DFT results

Compound & System & Method & Remark & Result \\
\hline
unfunctionalized AlN(10-10) & ordered monolayer of the phosphonic acid C2H7O3P (R-PO(OH)2 → RPO3H* + H*, R = ethyl, H* on a surface anion) & r2SCAN+rVV10 on rev-vdW-DF2 geometries & this kind of calculation missed its lab check; at one density or more, protons moved, so the layer isn't quite the equation's product; at one density or more, the molecules pull a cation off the surface, and may etch it & optimal packing density among 2.59, 3.24 and 4.32 (lowest energy per molecule) 3.24 molecules/nm² \\
clean anatase TiO$_{2}$(101) surface & ordered monolayer of the carboxylic acid C8H8O2 (R-COOH → RCOO* + H*, R = benzyl, H* on a surface anion) & BEEF-vdW on rev-vdW-DF2 geometries & this kind of calculation missed its lab check & optimal packing density among 2.58, 3.45 and 5.17 (lowest energy per molecule) 2.58 molecules/nm² \\
bare (111)-oriented platinum surface & ordered monolayer of the phosphonic acid C12H11O3P (R-PO(OH)2 → RPO3H* + ½ H2, R = biphenyl-4-yl) & rev-vdW-DF2 & this kind of calculation missed its lab check; at one density or more, includes a rearrangement of the surface & optimal packing density among 3.75, 4.28 and 5 (lowest energy per molecule) 3.75 molecules/nm² \\
bare (111)-oriented silver surface & ordered monolayer of the phosphonic acid C11H23O3P (R-PO(OH)2 → RPO3H* + ½ H2, R = undec-10-enyl) & BEEF-vdW on rev-vdW-DF2 geometries & this kind of calculation missed its lab check & optimal packing density among 3.47, 3.97 and 4.63 (lowest energy per molecule) 3.97 molecules/nm² \\